Computed values

| Formula | Space group | Functional | E_abs(Eu²⁺, lowest 4f→5d) [eV] | Eu²⁺ 5d–4f emission energy [eV] |
|---|---|---|---|---|
| triclinic Be1 Ca1 O4 Si1 | P1 | r2SCAN+U ΔSCF, scaled to measurement | 2.85 | 2.30 |